DFT results

We ran r²SCAN on an O atom (bonded to 1 In, 1 Ga and 2 Zn; 3.04 Å from the defect) at an O vacancy (charge 0; the missing O was bonded to 1 Ga and 2 Zn; nearest metals Ga at 1.4 Å, Zn at 1.8 Å, Zn at 1.9 Å, Ga at 2.9 Å and Ga at 3.0 Å) in a-InGaZnO4 (cooling rate 3 K/ps) (remark: such values missed their lab check; a learned potential made the glass) and found that its electric quadrupole coupling constant C_Q of the O-17 nucleus is -0.70 MHz and its η (EFG) is 0.46.